Simulation summary

r2SCAN run on AuHfPt₂ [P4/mmm] finished: lattice constant a = 3.468 Å, lattice constant c = 5.692 Å, density = 18.58 g/cm³, mean distance to the nearest neighbour = 2.830 Å, shortest distance between two atoms = 2.824 Å
r2SCAN run on BaCuO₇P₂ [P1̄] finished: lattice constant a = 5.225 Å, lattice constant b = 7.428 Å, lattice constant c = 7.598 Å
HSE06 run on FeH₆Th [R3̄m] finished: lattice constant a = 4.375 Å, lattice constant c = 11.01 Å
PBEsol run on Al₅Co₄Ru, (101) film, ≈11-Å-thick layer, film plane {510} in the underlying cubic frame finished: lattice constant a = 2.861 Å, lattice constant b = 14.55 Å, mean distance to the nearest neighbour = 2.429 Å, height between the outermost atoms = 10.54 Å
r2SCAN run on P₃SbSn₂Zn₂ [C2], Si at the Sb position, site fraction 1/4 finished: lattice constant a = 12.95 Å, lattice constant b = 5.772 Å, lattice constant c = 5.766 Å, mean distance from the doped site to its 4 nearest neighbours = 2.490 Å, change in volume per atom = -1.757 %
r2SCAN run on monoclinic NbO₄Y, Si at the Nb position, site fraction 1/4 finished: lattice constant a = 7.129 Å, lattice constant b = 11.02 Å, lattice constant c = 5.047 Å, mean distance from the doped site to its 4 nearest neighbours = 1.659 Å, change in volume per atom = -1.525 %
r2SCAN run on In4Al3Sb7 [Cm] finished: lattice constant a = 7.823 Å, lattice constant b = 4.517 Å, lattice constant c = 25.99 Å
HSE06 run on MgS [Pmmn], Bi substituting for Mg (site 2 of 2), 1 in 24 finished: lattice constant a = 4.062 Å, lattice constant b = 12.49 Å, lattice constant c = 5.887 Å, mean distance from the doped site to its 4 nearest neighbours = 2.820 Å, change in volume per atom = 1.559 %
r2SCAN run on CNNbTa [P3m1] finished: lattice constant a = 2.999 Å, lattice constant c = 5.731 Å
r2SCAN run on chalcopyrite As₂CdGe, C at the Ge position, site fraction 1/8 finished: lattice constant a = 5.956 Å, lattice constant c = 11.01 Å, mean distance from the doped site to its 4 nearest neighbours = 2.061 Å, change in volume per atom = -3.536 %
r2SCAN run on Y2PdSe [R-3m], Cl substituting for Se, 1 in 7 finished: lattice constant a = 3.948 Å, lattice constant c = 21.71 Å, change in volume per atom = -0.059 %
r2SCAN run on PdAu5In2 [Pbam], Zn substituting for In, 25% Zn finished: lattice constant a = 6.027 Å, lattice constant b = 11.59 Å, lattice constant c = 4.019 Å, mean distance from the doped site to its 12 nearest neighbours = 2.874 Å, change in volume per atom = -2.258 %